compound & space group & case & method & remark & result \\
\hline
SiC & P63mc & cleavage on the (10-14) plane, 4H polytype & r²SCAN & this method missed its lab check; may depend on the slab's thickness; leaves out plastic flow and lattice trapping & Griffith mode-I fracture toughness (lowest over the crack front's directions) 1.76 MPa m^0.5; Griffith mode-I fracture toughness (highest over the crack front's directions) 1.82 MPa m^0.5 \\
alpha-Al2O3 & R-3c & interstitial Ni, net spin 1 μB at charge +1 and 0 μB at charge 0 & r²SCAN & this method missed its lab check & transition level above valence band (+1/0) 5.00 eV; transition level below conduction band (+1/0) 2.15 eV \\
gaseous ScCp2Br & - & name: bromobis(cyclopentadienyl)scandium & ωB97X-D3(BJ) & - & Hirshfeld charge on the Sc atom 0.42 e; Hirshfeld charge on each cyclopentadienyl ligand -0.05 e; Hirshfeld charge on the Br atom -0.32 e \\
hydroxylated (101) face of α-cristobalite SiO$_{2}$ with 4.9 OH nm⁻² present as single silanols & - & gain peak (mostly the O-H stretch of hydrogen-bonded OH bonded to Si) in the infrared difference spectrum (after less before, reacting groups only, field normal to the surface, 20 cm-1 line width) of the step O-H* + HfCp(NMe2)3 → O-Hf(NMe2)3* + CpH, cell area 1.6 nm² & r²SCAN+rVV10 & not checked against measurements; the product may have lower forms & infrared intensity gained (per cell, as that of one line of the same height) 670 km/mol \\
bare Co(0001) surface & - & surface Co atom (bonded to 9 Co, and to C and W of the adsorbate; level with the adsorbate-free surface's top heavy atom) beside the adsorbed product of the step W(CO)5* → W(CO)4* + CO* (earlier: W(CO)6 dissociates at its bond to CO), at a coverage of 1.19/nm² & RPBE ΔSCF on r²SCAN+rVV10 geometries & its lab check passed, but had no case like this; its calibration, in a metal, may not carry over; the product may have lower forms; about the mean of a spin-split line & core-level Co 2p3/2 binding energy (from the Fermi level, calibrated to one measured line) 778.33 eV \\
wurtzite GaN & P63mc & Cd on Ga's site next to Ge on Ga's site, charge +1, spin 1/2, about C1 symmetry & r²SCAN on HSE06 geometries & - & net spin on all the Cd atoms 0.04 electrons; net spin on all the Ga atoms -0.03 electrons; net spin on all the Ge atoms 0.00 electrons; net spin on all the N atoms 1.00 electrons \\
β-Si$_{3}$N$_{4}$(0001) with 6.0 NH$_{2}$/nm² and 6.0 NH/nm² & - & band of the bend of SiH bonded to two Cl and N (mixed with the symmetric Si-N stretch of NH bonded to two Si; skeletal bend at SiH bonded to two Cl and N; the lower in wavenumber of 2 such; one mode per cell) at the reacting site after the step N-H* + SiHCl3 → N-SiHCl2* + HCl, cell area 1.5 nm² & r²SCAN+rVV10 & not checked against measurements; the product may have lower forms & infrared intensity (per cell, field normal to the surface) 20 km/mol \\
m-HfO$_{2}$ & - & C-Ta pair ($\mathrm{C_{O}}$–$\mathrm{Ta_{Hf}}$), charge 0, spin 1/2, on the O site with 4 Hf at a mean 2.20 Å, about C1 symmetry, nucleus: Ta with 6 O at 1.96 to 2.26 Å and 1 C at 2.03 Å, part of the defect, 2.03 Å from the atom with the most spin & HSE06 & transition-metal guests' couplings missed their lab check; this charge is never the stable one; the isotropic part lacks core polarization; in a test radical the isotropic part was over 25% off the all-electron value & axial ¹⁸¹Ta hyperfine coupling b (A∥ = a + 2b) 3.83 MHz \\
(2×1)-reconstructed Si(100) surface with one H per dimer atom, of which 6.8 per nm² are then replaced with I & - & recoil ejection of I from the surface, I recoil perpendicular to and away from the surface, outermost site, 1 I–Si surface bond, cell area 1.18 nm², 0 K & PBEsol on r²SCAN geometries & the same calculation in r2SCAN missed its lab check on differences between elements' cohesive energies & frozen-atom removal energy (to take neutral I far away with every atom frozen) 3.06 eV \\
InGaZnO$_{4}$ with an amorphous structure & - & In atom (neighbours O at 2.05, 2.08, 2.13, 2.15 and 2.20 Å; nearest metal Zn at 2.98 Å; 3.14 Å from the defect) at an O vacancy holding one H (charge 0; as H on metal; the missing O was bonded to 1 In, 1 Ga and 2 Zn; nearest metals Zn at 2.0 Å, Zn at 2.0 Å, Ga at 2.5 Å, In at 2.6 Å and Ga at 3.3 Å) & LAK on r²SCAN geometries & a learned potential made the glass; this form is never the stable one in HSE06 & net s spin on the atom (in its PAW sphere) 0.001 electrons; net p spin on the atom (in its PAW sphere) 0.002 electrons; net d spin on the atom (in its PAW sphere) 0.001 electrons \\
atomic H adsorbed on Ru(0001) precovered with 1.9 Me-amd per nm² & - & 1.59 nm² cell, Me-amd: N,N'-dimethylacetamidinate & optB88-vdW//rev-vdW-DF2 & the same calculation in rev-vdW-DF2 missed its lab check on clean surfaces & formation energy (against H2(g)) -0.58 eV \\
ScAl & Pm-3m & Ru migration by the vacancy mechanism, starting from Ru on Sc's site and a vacancy of Sc, whose lowest pair has Ru moved to Al's site & r²SCAN & not checked against measurements; the whole cell distorts, so it may depend on the cell's size; an upper bound; activation energies built on it missed their lab check & migration barrier (in all three dimensions) 1.57 eV; top of the highest hop in which the guest moves (above the lowest guest-vacancy pair) 1.39 eV \\
gaseous WCl4Br & - & name: bromotetrachlorotungsten & binary-encounter-Bethe (BEB) theory on G0W0 levels//ωB97X-D3(BJ) & not checked against measurements & total electron-impact ionization cross section at 70 eV 22.8 Å²; total electron-impact ionization cross section at 100 eV 21.7 Å²; total electron-impact ionization cross section at 200 eV 16.6 Å²; total electron-impact ionization cross section at 500 eV 9.49 Å²; total electron-impact ionization cross section at 1000 eV 5.68 Å² \\
MoCl5 adsorbed on bare AlN(10-10) & - & coverage 1.08 per nm², reacted: split into MoCl4 (on Al and N) and Cl (on Al), 1 Mo-Cl bond opened & r²SCAN+rVV10 & not checked against measurements; other products may be lower & reactive adsorption energy from the gas (negative if exothermic) -6.67 eV \\
amorphous InGaO_x (In/Ga = 1/5) & - & O atom (neighbours Ga at 1.85 Å (which has 4 O), Ga at 1.90 Å (5 O), In at 2.10 Å (6 O); 2.37 Å from the defect) at an O vacancy (charge +2; the missing O was bonded to 1 In and 2 Ga; nearest metals In at 2.3 Å, Ga at 2.5 Å, Ga at 2.9 Å, Ga at 3.1 Å and Ga at 3.3 Å), spectral broadening 1 eV, measured ZnO peak used as the energy calibration standard & r²SCAN with a full core hole & such values missed their lab check; a learned potential made the glass; includes a lasting rearrangement of the glass & peak energy of the O K-edge absorption (5th of 5 peaks) 543.2 eV \\
amorphous In-Ga-Zn oxide (In:Ga:Zn = 4:1:1) & - & O atom (bonded to 3 In; 2.67 Å from the defect) at an O vacancy holding one H (charge +1; as H on metal; the missing O was bonded to 2 In, 1 Ga and 1 Zn; nearest metals Ga at 1.9 Å, In at 2.3 Å, Zn at 2.5 Å, In at 2.7 Å and In at 3.9 Å) & LAK on r²SCAN geometries & such values missed their lab check; a learned potential made the glass & quadrupole coupling C_Q of ¹⁷O 4.83 MHz \\